crystal & symmetry & case & method & result \\
\hline
magnesium sulfide (MgS) & #186 & biaxially strained by -2% in the (0001) plane & LDA & electron effective mass m* 0.25 mₑ \\
GaB3N4 & Imm2 & at 3 GPa & r2SCAN+rVV10 & cell length a 2.637 Å; b lattice parameter 12.42 Å; lattice parameter c 4.733 Å; density ρ 3.389 g/cm³; average distance from each atom to its closest neighbor 1.498 Å \\
ordered Zr0.25Hf0.75Si & #6 & biaxially strained by +2.4% in the (001) plane & PBE & cell length a 5.396 Å; b lattice parameter 3.890 Å; lattice parameter c 6.807 Å; density ρ 8.588 g/cm³; average distance from each atom to its closest neighbor 2.633 Å; distance from zirconium to the closest atom in its first coordination shell 2.742 Å \\
TiSiO4 & #30 & -3% biaxial strain parallel to (001), zero out-of-plane strain & r2SCAN & electron effective mass m* 2.27 mₑ \\
palladium gold nickel germanide (Pd2AuNiGe2) & #187 & - & PBEsol & electronic density of states near the Fermi level (within about 0.2 eV) 0.531 states/eV per atom \\
ordered Ga0.4Al0.6P0.4As0.6 & #44 & biaxially strained by -3% in the (100) plane & PBE & d_max from As to its first coordination shell 2.455 Å; strain perpendicular to the (100) plane 1.914 % \\
Sr2FeF6 & Cmce & - & r2SCAN & maximum site-projected spin moment 3.720 μ_B \\
indium vanadium nitride (In3V3N8) & #174 & - & HSEsol & calculated direct gap Eg,dir 1.648 eV \\